Crystal & Space group & Method & Result \\
\hline
LuNa$_{2}$GaS$_{4}$ & No. 82 & MVS & orientationally averaged effective hole mass (harmonic average) 3.567 m_0 \\
MgZn$_{2}$S$_{3}$ & No. 119 & vdW-DF3-opt1 & volume per atom 20.3 Å^3/atom \\
MgSnSe$_{2}$ & No. 166 & r²SCAN0 & calculated smallest direct gap 1.667 eV \\
Sr$_{2}$Ca$_{2}$Pb$_{2}$P$_{2}$BiSb & No. 8 & r²SCAN+SOC & volume per atom 32.6 Å^3/atom \\